First-principles data

Calculations on an O atom (bonded to 1 Ga and 2 Zn at 1.82 to 1.95 Å) (the highest in coupling of 3 such) in amorphous Ga-Zn-O with Ga:Zn = 1:1 (defect-free, quenched sample 5) with LAK on r²SCAN geometries (remark: such values missed their lab check; a learned potential made the glass) yield a ¹⁷O C_Q of 4.49 MHz.
Calculations on an added nitrogen atom in amorphous Ir45Ta55 (in one cell, at the most stable site, with nearby atoms Ta 2.16, Ta 2.16, Ta 2.18, Ta 2.20, Ta 2.21, Ta 2.22 Å away) with r2SCAN (remark: a learned potential made the glass) yield a partial charge on nitrogen from Bader analysis of -1.78 e, an approximate partial atomic volume of nitrogen of 1.5 Å³ and a max. host atom displacement (Ta moves most) of 0.20 angstrom.
With TASK on r²SCAN geometries, we obtain for BAs (F-43m) at 6.25% Si occupancy of the As site (2.3×10²¹ Si atoms per cm³) (periodic array of neutral dopants, at the undoped r2SCAN lattice, no spin-orbit coupling) (remark: the same calculation in HSE06 missed its lab check) a computed doping-induced band gap change between the host-like band edges of -0.087 eV.
Calculations on Os_Si in 4H-silicon carbide (4H polytype, charge +1, spin 1/2, on the quasi-cubic site of Si, about Cs symmetry, nucleus: Si with 4 C at 1.87 to 1.91 Å, 3.09 Å from the atom with the most spin, mean of 2 alike) with HSE06 yield a net spin within the atom's Voronoi cell of 0.018 electrons, a s-projected spin magnetization within the atom's PAW sphere of 0.004 electrons, a PAW-sphere p spin population of the atom of 0.011 electrons and an integrated d spin density inside the atomic PAW sphere of 0.002 electrons.
Calculations on Ti_B in cubic boron nitride (net spin 1 μB at charge 0 and 2 μB at charge -1) with HISS yield a ΔQ in the one-dimensional configuration coordinate diagram (0/-1) of 0.48 amu^½ Å and a ΔR_max between charge states 0 and -1 of 0.05 angstrom.
Calculations on a-In-Ga-Zn-O (In:Ga:Zn = 5:1:6) containing an F_i defect with DD-PBE0 (remark: a learned potential made the glass; not checked against measurements; a lower hop is often missed; one hop doesn't show how mobile it is) yield a σ_site of the lowest single-jump barrier for F migration, charge -1 of 0.49 eV.
Calculations on the reaction Al(acac)Cl2* → AlCl2* + acac* on Al/Cu-terminated θ-CuAl2(101) (acac: acetylacetonate) with RPBE//rev-vdW-DF2 (remark: this method puts whole depositions too far uphill) yield a reaction energy relative to isolated adsorbed species, without coadsorbate interactions of -0.19 eV.
Calculations on the Cl_O-Li_Ga complex in β-gallium(III) oxide (charge -1, on the Ga site with 4 O at 1.84 to 1.87 Å and the O site with 3 Ga at 1.84 to 1.94 Å, atom: Li with 3 O at 1.81 to 1.85 Å and 1 Cl at 2.28 Å, part of the defect) with HSE06 ΔSCF on r²SCAN geometries (remark: such values missed their lab check, which had only other elements) yield a Li 1s core-level binding energy shift relative to substitutional Li on the Ga site in charge state -2 of -0.17 eV.
Calculations on anatase TiO2 with 1 Be for Ti and 1 W for Ti in 16 formula units (lowest arrangement found, stress-free, space group P1, the ideal anatase cell's axes a ≤ b) with PBEsol (remark: the same calculation in r2SCAN+rVV10 missed its lab check; the cell is polar, so this may be a frozen ferroelectric's response) yield a polar soft-mode frequency ωSM along a of 195 cm⁻¹, a soft phonon frequency for polarization along b of 240 cm⁻¹, a frequency of the soft mode polarized along c of 313 cm⁻¹, an a-axis soft-mode contribution normalized to the a-axis ionic dielectric constant of 0.13, a soft-mode fraction of the ionic dielectric tensor component ε_ion,bb of 0.19 and a ratio of the soft-mode dielectric strength to the ionic permittivity along c of 0.18.
Calculations on diffusion of the interstitial N along the Σ9 (221)[1-10] symmetric tilt grain boundary in CsCl-type NiAl with r2SCAN (remark: not checked against measurements) yield a defect formation energy at the boundary minus that of the same defect in bulk NiAl of -1.35 eV.
With optB88-vdW on rev-vdW-DF2 geometries, we obtain for an ordered monolayer of the phosphonic acid C2H7O3P (R-PO(OH)2 → RPO3H* + H*, R = ethyl, H* on a surface anion) on uncovered (10-10) surface of hexagonal wurtzite-type ZnO (3.98 molecules per nm², 2 per cell) (remark: not checked against measurements; a proton has passed between the heads, so the equation gives their average form) a SAM formation energy per molecule vs the unfunctionalized surface and gas-phase precursor (negative if exothermic) of -3.23 eV.
With rev-vdW-DF2 on r²SCAN+rVV10 geometries, we obtain for the reaction Si-H + HBr → Si-Br + H2 of one molecule with one Si-H bond in hydrogenated amorphous silicon carbonitride (SiCN:H) with 21% H (modelled as Si46N32C26H28) (at one 1.49 Å bond picked as typical, with the attacked Si bonded to 1 H, 1 N and 2 C, and the leaving H to 1 Si) (remark: the same calculation in r2SCAN+rVV10 missed its lab check on reaction energies; the glass is a bond-switching model; this glass's gap and easiest reactions may be those of defects) a reaction energy (relative to the gas-phase molecule and pristine glass, by-product in the gas phase, negative if exothermic) of -0.59 eV.